DFT results

compound	method	transition-state W–O bond length for the bond being broken [Å]	magnitude of the imaginary vibrational wavenumber at the saddle point, slab kept rigid [cm⁻¹]	net charge on the adsorbate at the saddle point (Bader partitioning) [e]	zero-point energy correction to the forward activation energy [eV]
the reaction W(CO)4* → W(CO)3* + CO* on W(110)	rev-vdW-DF2	2.41	32	-2.00	0.00